- SrCa3Al3Si5 (space group P3m1), pair: Al Si: a learned potential ML-potential energy change for the most favourable interchange of two atoms (ML-relaxed cells, not DFT-relaxed) -0.05 eV, ΔE of the lowest-energy other atomic arrangement vs. the reference crystal by machine-learning force field (minimal cells, or any cell if clearly more stable than the reference, MLFF-relaxed and not DFT-relaxed) -2 meV atom⁻¹
- Ag1 Al4 Ba4 O15 Y3 (space group P3m1, no. 156), pair: Ba Y: a learned potential ML-potential energy change for the most favourable interchange of two atoms (ML-relaxed cells, not DFT-relaxed) 1.79 eV, ΔE of the lowest-energy other atomic arrangement vs. the reference crystal by machine-learning force field (minimal cells, or any cell if clearly more stable than the reference, MLFF-relaxed and not DFT-relaxed) 32 meV atom⁻¹